r2SCAN+rVV10 run on bare Co(0001), bis(cyclopentadienyl)cobalt adsorbed on a full inhibitor layer of acetic acid (bound by AcOH → C2H3O2* + ½ H2; 6.8 per nm²), less one molecule per cell,, 1.47 nm² cell (remark: not checked against measurements; its electronic state is in doubt; the inhibitors move aside, over an unknown barrier) finished: adsorption energy for molecular (undissociated) adsorption, negative if favourable = -0.52 eV
optB88-vdW//r2SCAN+rVV10 run on amorphous MoO3 with 4.1 OH per nm² (a model of molybdenum's native oxide), bis(ethylcyclopentadienyl)ruthenium adsorbed on a full inhibitor layer of bis(dimethylamino)dimethylsilane (bound by SiMe2(NMe2)2 + H* → SiC4H12N* + C2H7N; 2.0 per nm²), less one molecule per cell,, 1.46 nm² cell (remark: not checked against measurements; one patch of a glass that a learned potential made; the adsorbed precursor is ionized, so this holds only at about one per cell) finished: adsorption energy for molecular (undissociated) adsorption, negative if favourable = -1.31 eV